When an O atom (bonded to 2 In and 1 Ga; to 2 In, 1 Ga and 1 Zn without the defect; 3.22 Å from the defect) at an O vacancy holding one H (charge +1; as H on metal; the missing O was bonded to 1 In and 3 Zn; nearest metals Zn at 1.9 Å, Zn at 2.3 Å, In at 2.6 Å, Zn at 2.9 Å and Ga at 3.2 Å) in amorphous InGaZnO4 (cooled at 270 K/ps) is calculated with HSE06 on r2SCAN geometries (remark: such values missed their lab check; a learned potential made the glass; includes a lasting rearrangement of the glass), the ¹⁷O NMR quadrupolar coupling parameter C_Q is 2.65 MHz.